Computed values

PBEsol+SOC predicts that a substitutional lead impurity at the aluminum site (Pb_Al) (13-fold site) in β-Al9Mn3Si (1-in-18 replacement) (remark: doubtful: the moment doesn't fit the electron count, so bands are partly filled on this k-mesh) has a net spin magnetization integrated over the cell of 6.854 Bohr magnetons, a maximum local spin moment of 1.376 Bohr magnetons and a maximum absolute site-resolved orbital moment m_orb of 0.029 Bohr magnetons.

r2SCAN+rVV10 predicts that a substitutional titanium impurity at the bismuth site (Ti_Bi) (site 2 of 2) in Bi2Ca2O7 (space group Imma) (1-in-8 replacement) has a net spin magnetization integrated over the cell of 1 Bohr magnetons and a maximum local spin moment of 0.184 Bohr magnetons.

DFT-LDA gives Re substituting for Ga in spinel ZnGa2O4 (space group Fd-3m) (6.25% Re) (remark: doubtful: the moment doesn't fit the electron count, so bands are partly filled on this k-mesh) a net spin magnetization integrated over the cell of 2.131 Bohr magnetons and a maximum local spin moment of 1.684 Bohr magnetons.

DFT-LDA predicts that a substitutional nitrogen impurity at the oxygen site (N_O) in Cl4MoO (space group I4) (1-in-4 replacement) has a net spin magnetization integrated over the cell of 1 Bohr magnetons and a maximum local spin moment of 0.204 Bohr magnetons.

OFR2 predicts that a neutral yttrium-on-vanadium antisite defect (Y_V) in scheelite-type O4VY (24 atoms per supercell) has a net spin magnetization integrated over the cell of 2 Bohr magnetons and a maximum local spin moment of 0.430 Bohr magnetons.

HSEsol predicts that the neutral oxygen vacancy (V_O) (site 1 of 2) in Cr4KO8 (space group I4/m) (26 atoms per supercell) has a net spin magnetization integrated over the cell of 20 Bohr magnetons and a maximum local spin moment of 2.372 Bohr magnetons.

GGA-PBEsol gives a substitutional cadmium impurity at the manganese site (Cd_Mn) in Br5Li2Mn (space group Cm) (1-in-4 replacement) a net spin magnetization integrated over the cell of 3 Bohr magnetons and a maximum local spin moment of 3.619 Bohr magnetons.

r2SCAN meta-GGA predicts that a neutral silicon-on-manganese antisite defect (Si_Mn) in AlMnSi (space group Pnma) (24 atoms per supercell) (remark: doubtful: the moment doesn't fit the electron count, so bands are partly filled on this k-mesh) has a net spin magnetization integrated over the cell of 2.577 Bohr magnetons and a maximum local spin moment of 1.253 Bohr magnetons.

WC predicts that a substitutional magnesium impurity at the silicon site (Mg_Si) in zircon (O4SiZr) (1-in-6 replacement) has a net spin magnetization integrated over the cell of 2 Bohr magnetons and a maximum local spin moment of 0.285 Bohr magnetons.

r2SCAN+D3(BJ)-ATM predicts that H substituting for O (site 1 of 5) in NaBaScSi2O7 (space group P21/m) (1 in 14) has a net spin magnetization integrated over the cell of 1 Bohr magnetons and a maximum local spin moment of 0.101 Bohr magnetons.

vdW-DF gives a substitutional iodine impurity at the sulfur site (I_S) (site 1 of 7) in Hf3S7SeZr (space group P3m1) (1-in-28 replacement) (remark: doubtful) a net spin magnetization integrated over the cell of 0.014 Bohr magnetons and a maximum local spin moment of 0.003 Bohr magnetons.

PBEsol+D3(BJ) predicts that a substitutional arsenic impurity at the oxygen site (As_O) (next to 1 Te) in gamma-O2Te (1-in-16 replacement) has a net spin magnetization integrated over the cell of 1 Bohr magnetons and a maximum local spin moment of 0.372 Bohr magnetons.

r2SCAN meta-GGA gives the neutral niobium vacancy (V_Nb) in FeNb2PtSn2 (space group I-42d) (24 atoms per supercell) a net spin magnetization integrated over the cell of 5 Bohr magnetons and a maximum local spin moment of 2.160 Bohr magnetons.

GGA-PBEsol gives a substitutional gallium impurity at the mercury site (Ga_Hg) in β-B4HgO7 (1-in-4 replacement) a net spin magnetization integrated over the cell of 1 Bohr magnetons.

r2SCAN+D3(BJ)-ATM gives a substitutional tin impurity at the phosphorus site (Sn_P) in InNa3O8P2 (space group C2/m) (1-in-8 replacement) a net spin magnetization integrated over the cell of 1 Bohr magnetons and a maximum local spin moment of 0.699 Bohr magnetons.

MS0 predicts that a substitutional cobalt impurity at the titanium site (Co_Ti) in Ruddlesden-Popper O4Sr2Ti (space group I4/mmm) (1-in-5 replacement) has a net spin magnetization integrated over the cell of 1 Bohr magnetons and a maximum local spin moment of 0.605 Bohr magnetons.